Simulation summary

Ca$_{2}$Mg$_{3}$Zn$_{3}$Ge$_{3}$ (space group P$\bar{6}$2m, #189) / DFT (r2SCAN) / shear modulus G 42.4 GPa / Young modulus 102 GPa
Li$_{3}$Nd$_{2}$LuSe$_{2}$S$_{4}$ (space group P$\bar{3}$m1, #164) / DFT (r2SCAN) / shear modulus G 26 GPa / Young modulus 66 GPa
S-phase MgCuAl$_{2}$ / DFT-PBE / shear modulus G 46.2 GPa / Young modulus 116 GPa
CsKTl$_{2}$F$_{6}$ (space group Fm$\bar{3}$m, #225) / DFT (r2SCAN) / shear modulus G 16 GPa / Young modulus 43 GPa
Zr$_{3}$Cd (space group Pm$\bar{3}$m, #221) / DFT (r2SCAN) / shear modulus G 47 GPa / Young modulus 121 GPa
Rb$_{3}$AuS$_{2}$ (space group R$\bar{3}$c, #167) / r2SCAN+rVV10 / shear modulus G 8 GPa / Young modulus 21 GPa
ThScSb (space group P4/nmm, #129) / r2SCAN+rVV10 / shear modulus G 43 GPa / Young modulus 110 GPa
WReOs$_{2}$B$_{2}$ (space group P3m1, #156) / DFT (r2SCAN) / shear modulus G 238 GPa / Young modulus 588 GPa
Na$_{2}$AuBi (space group F$\bar{4}$3m, #216) / DFT (r2SCAN) / shear modulus G 10 GPa / Young modulus 26 GPa
CoPt$_{2}$ScO$_{6}$ (space group Imma, #74) / r2SCAN+U / shear modulus G 94 GPa / Young modulus 247 GPa
KNaThF$_{6}$ (space group P$\bar{3}$, #147) / r2SCAN+rVV10 / shear modulus G 22 GPa / Young modulus 56 GPa
HfGeTe$_{4}$ (space group Cmc2$_{1}$, #36) / r2SCAN+rVV10 / shear modulus G 21 GPa / Young modulus 50 GPa
Ta$_{6}$MnNi$_{2}$ (space group I4/mcm, #140), non-spin-polarized / DFT (r2SCAN) / shear modulus G 68 GPa / Young modulus 185 GPa
CoAsO$_{4}$ (space group P2$_{1}$/c, #14), non-spin-polarized / DFT-PBE / shear modulus G 117 GPa / Young modulus 292 GPa
Ag$_{2}$AuIn$_{6}$ (space group I4/mmm, #139) / DFT (r2SCAN) / shear modulus G 18 GPa / Young modulus 49 GPa
VBeAl2 (space group P4/nmm) / DFT-PBE / shear modulus G 92 GPa / Young modulus 220 GPa